Calculated properties

crystal  system  method  remark  trap energy E$_T$ − E$_V$ for the +1/0 transition, with respect to the Si$_{0.25}$Ge$_{0.75}$ valence band [eV]  trap energy E$_T$ − E$_V$ for the 0/-1 transition, with respect to the Si$_{0.25}$Ge$_{0.75}$ valence band [eV]  trap energy E$_T$ − E$_V$ for the -2/-3 transition, with respect to the Si$_{0.25}$Ge$_{0.75}$ valence band [eV]
V_Ge near the interface of SiO$_2$ on strain-relaxed Si$_{0.25}$Ge$_{0.75}$(001)  3.3 Å into the Si0.25Ge0.75 from interface 2, at a site bonded to 3 Ge + 1 Si  DFT (r2SCAN)  one site in one model; one charge is only metastable; a nearby site is lower; a lower state of another sort isn't counted; the same calculation in HSE06 missed its lab check  -0.38  -0.03  0.82